When nickel at a Σ = 7 (111) twist boundary in an fcc copper bicrystal (one solute per 1.16 nm² of boundary area) is calculated with r2SCAN (remark: this method missed its lab check), the segregation energy from a substitutional site in bulk Cu (negative if bound) (most stable site) is 0.02 eV.